Formula & System & Theory & Remark & Result \\
\hline
elementary step RuCl2(CO)3* → RuCl(CO)3* + Cl* on RuSi(110) (CsCl structure, Ru/Si termination) precovered with 14.4 Si nm⁻² & 0.97 nm² of surface per periodic cell & rev-vdW-DF2 & the surface itself rearranges & r(Ru···Cl) of the scissile bond in the transition structure 2.76 Å; modulus of the imaginary harmonic frequency of the transition structure on a rigid slab 49 1/cm; Q_ads^TS (Bader, net) -0.72 e; ZPE difference between transition state and initial state -0.02 eV \\
step in which surface-bound Al(N(CH3)2)3 and RuCl2(CO)3 react to leave Al(N(CH3)2)3Cl and RuCl(CO)3 bound to the (110) face of RuAl terminated by aluminum and ruthenium & - & rev-vdW-DF2 & the saddle is only one stage's, and another may be higher; a much lower path may exist; DFT didn't follow the whole path & r(Ru···Cl) of the scissile bond in the transition structure 2.40 Å; transition-state Al–Cl distance for the bond being formed 3.62 Å; modulus of the imaginary harmonic frequency of the transition structure on a rigid slab 55 1/cm; Q_ads^TS (Bader, net) -1.46 e; ZPE difference between transition state and initial state 0.05 eV \\